First-principles data

[r2SCAN+rVV10] Mo(NMe2)4 adsorbed on α-cristobalite SiO2(101) with 4.9 single silanols per nm², associative (non-dissociative) adsorption at 0.61 nm⁻²: shortest H-bond distance r(H···N), surface O-H donor = 1.62 Å, maximum change in Mo–N bond length upon adsorption = 0.052 Å, maximum change in C–N bond length upon adsorption = 0.017 Å